## Ba2CN2Br2 [C2/m]
r2SCAN meta-GGA results
mean distance from N to its nearest neighbour: 1.236 Å